Calculated properties

At the PBEsol level, HfO2: polar orthorhombic HfO2 with 2 H added, in charge state +2, structure 1dbed4 shows an E$_{rel}$ (start = 0) of -0.23 eV.
According to HSE (25% exact exchange in Si, 33% in Ge) defect energies in mass action, Ga-doped Ge (10^20.35 cm⁻³) grown at 550 °C (remark: an upper limit) has a compensating charge density (log10 of the value in cm⁻³) of 12.
At the r²SCAN+rVV10 level, LaInTe2 (space group R-3m) shows a mean atomic volume of 37 Å3/atom.
According to r²SCAN+U, Bi₃CoWO₉ (space group P2₁, monoclinic) has a calculated band gap E$_{g}$ of 1.5 eV.
At the r2SCAN level, MoS2: monolayer MoS2 with 2 Ni and 1 Re added, and 1 Mo and 1 S removed, structure 6a08ad shows an E$_{rel}$ (start = 0) of 0.23 eV.
At the r2SCAN level, TlBi (space group Pm-3m) shows a magnetization M of 0.0 μ_B/atom.
At the r2SCAN level, orthorhombic NiGe (space group Pnma) shows a mass per unit volume of 8.21 g/cm³, an energy relative to the most stable decomposition products of -38 meV per atom, a cohesive energy of the solid of 4.53 eV/atom and a DOS at the Fermi level of 0.28 per eV per atom.
At the r²SCAN+rVV10 level, BiSnI (space group P3m1) (without spin polarization) shows a mean atomic volume of 41 Å3/atom.